Calculated properties

adsorbate-free Mo (110) facet, surface Mo atom (bonded to H and 10 Mo; level with the adsorbate-free surface's top heavy atom; one of 3 alike) beside the adsorbed product of the step OH* → O* + H* (earlier: OH is adsorbed alone), coverage 0.89 per nm² / r²SCAN on r²SCAN+rVV10 geometries (remark: the product may have lower forms) / atoms-in-molecules (AIM) charge on Mo in the ground state: 0.13 e / Bader charge on core-ionised Mo, counting the hole's positive charge: -0.29 e
dissociative electron capture by gaseous OsO3F to give OsO3⁻ and atomic fluorine / ωB97M-V//ωB97X-D3(BJ) (remark: not checked against measurements) / thermochemical onset at 0 K: 0.07 eV
Ta-terminated rock-salt TaN(111), 7 atomic planes thick, sandwiched between Os2Al3-type Ru2Al3(110), listed from the bottom up, matched at 4:15:4 surface cells, strained by up to 3.2%, each crystal's close-packed rows turned from the last one's by 11° then 11° / r2SCAN (remark: an idealized interface) / sum of net atomic Bader charges in the bottom Ru2Al3 per unit area: -1.9 e/nm² / net Bader charge per unit area of the TaN: 3.8 e/nm² / net Bader charge per area of the upper Ru2Al3: -1.9 e/nm²
amorphous In-Ga-Zn oxide (In:Ga:Zn = 1:3:2), O atom (of a hydroxyl; neighbours Ga at 1.91 Å (which has 4 O), Zn at 2.02 Å (4 O), In at 2.53 Å (5 O); H at 0.975 Å; 0.98 Å from the defect) at interstitial H (charge +1; as a hydroxyl; nearest metals Ga at 2.4 Å, Zn at 2.5 Å, Ga at 2.9 Å, In at 3.0 Å and In at 3.0 Å) / LAK ΔSCF on r²SCAN geometries (remark: a learned potential made the glass; without the cell's charged background, about 0.2 eV higher per unit of positive charge) / O 1s binding energy relative to the average for oxygen in the defect-free film: 2.03 eV